Calculated properties

We ran r2SCAN+rVV10 on La2MgGeO6 [R-3, #148] and found that its net magnetic moment is 0.0 μB per atom.
When kesterite Ag2ZnGeS4 [I-4] is calculated with r2SCAN, the density is 4.66 g/cm³, the energy above competing phases is -14 meV/atom and the cohesive energy is 3.35 eV/atom. When Ag2ZnGeS4 (tetragonal) is measured, the density is 4.6799 g/cm³ (calculated from X-ray lattice parameters).
We ran r2SCAN+rVV10 on a (102) slab of lithium aluminum diselenide (LiAlSe2) [I-42d, #122] and found that its surface energy is 0.7 J/m².
When a (0001) slab of CuTaF6 [R-3, #148] is calculated with r2SCAN+rVV10, the surface energy is 0.4 J/m².
We ran r2SCAN on Zr31SiN32 [Pm-3m, #221] and found that its lowest optical vibration at Γ is -115 cm⁻¹ and its highest vibration at Γ, without the longitudinal shift is 545 cm⁻¹.
We ran r2SCAN on Y17Zr6TiO36 [P1, #1] and found that its formation energy is -3.7 eV per atom.
We ran r2SCAN on Hf8N5 [P-4m2, #115] and found that its elongation of the equilibrium shape is 1, its flatness of the equilibrium shape is 1.02, its share of the equilibrium shape on its main form of face is 54.2 %, its mean surface energy of the equilibrium shape is 1.86 J/m², its formation energy of a 5 nm particle is -1.246 eV per atom and its sphericity of the equilibrium shape is 0.87.
When Na2Sn2Se3 [I213] is calculated with r2SCAN+rVV10, the bulk modulus is 20 GPa.